LaTiP2 (R-3m) | SCAN+rVV10 | mean density of states in a window of roughly ±0.2 eV centred on E_F: 0.535 states/eV per atom | Fermi velocity averaged over the Fermi surface: 4.267 10⁵ m/s